r²SCAN ΔSCF on r²SCAN+rVV10 geometries run on adsorbate-free Mo(110), surface Mo atom (bonded to 10 Mo, and to 3 C of the adsorbate; 0.1 Å above the adsorbate-free surface's top heavy atom) beside reacted thiophene (rearranged), adsorbed at a surface density of 0.89 × 10¹⁴ per cm² (remark: its lab check passed, but had no case like this; other products may be lower) finished: core-level Mo 3d5/2 binding energy (from the Fermi level, calibrated to one measured line) = 227.79 eV, core-level Mo 3d5/2 binding-energy shift (relative to the substrate's own line) = -0.11 eV, initial-state part of the Mo 3d5/2 shift (relative to the substrate's own line) = -0.01 eV, final-state (screening) part of the Mo 3d5/2 shift (relative to the substrate's own line) = -0.10 eV